First-principles data

Q: What does HSE06 hybrid DFT give for BeSe (beryllium selenide) (P4_2/mnm) (+1% uniaxial strain along [001])?
A: The calculated bandgap is 3.8 eV.
When unstrained BeSe (F-43m) is measured, the band gap is 4.0 eV.

Task: estimate the GFN1-xTB (tight binding) result for Cu2ZnI4 (copper zinc iodide) (P-42m).
Answer: bulk modulus B_0 25 GPa